Computed values

DFT (PBEsol) gives the (100) surface of Tl2HSBr [P21/m] (6.0 Å film) an electron affinity of 2.72 eV.
BEEF-vdW gives Cd1 Cu4 Ge2 Se8 Zn1 [Amm2, no. 38] an enthalpy of formation of -0.35 eV atom⁻¹.